Calculated properties

Compound  Space group  Case  Method  Remark  Result  expt.
cubic calcium titanium trioxide  -  -  HSE06+D3(BJ)-ATM  -  computed lowest direct bandgap 3.903 eV  CaTiO3 (orthorhombic perovskite, Pnma): smallest direct gap 3.5 eV (Gamma-Gamma, approximate)
Hf3ZrO8  P1  -0.75% biaxial strain in the (001) plane  r2SCAN  -  V/N 11.0 Å^3/atom  -
HfNb3Si3Ge  Pm  -  LAK  -  V/N 16.4 Å^3/atom  -
Fe3Co3AsP2  Pm  -  MACE-MPA-0 (machine-learned potential)  without LO-TO splitting  ω_max(Γ) 400 cm-1  -
ordered W0.5Mo0.5S2  -  freestanding sheet, -1% uniaxial strain in its plane, at right angles to a shortest lattice vector  PBEsol  -  electron affinity (EA) 4.01 eV  -
rock-salt CaS  Fm-3m  +1.5% biaxial strain in the (001) plane  PBE0  -  computed Eg 4.20 eV  unstrained CaS (NaCl type, Fm-3m): band gap 4.43 eV (single crystal, 2 K, indirect, X conduction band to Gamma valence band)
Si2GeO6  C2  +1.6% biaxial strain in the (001) plane  PBEsol  -  computed Eg 4.46 eV  -
Sr3FeWO7 (strontium iron tungsten oxide)  I4mm  +3.6% shear strain between [001] and [110]  SevenNet-l3i5 (machine-learned potential)  -  energy relative to the unstrained structure 2.872 meV per atom; shear stress τ 1.795 GPa  -
wurtzite CdSe  P63mc  -  GW (G0W0@PBEsol)  -  computed Eg 1.29 eV  band gap 1.74 eV (α, 298 K)
HfWMo2N4 (hafnium tungsten molybdenum nitride)  P2/m  at 8 GPa  SCAN  -  computed Eg 0.00 eV  -
RePtSb (rhenium platinum antimonide)  F-43m  -  LDA  doubtful: the cell is unstable against strain in DFT  C11 119.0 GPa; C12 206.2 GPa; C44 -75.87 GPa  -
SnZnSe2 (tin zinc selenide)  P3m1  -  PET-OMat-S (machine-learned potential)  -  C11 56.15 GPa; C12 23.01 GPa; C13 11.81 GPa; C33 21.91 GPa; C44 -19.37 GPa  -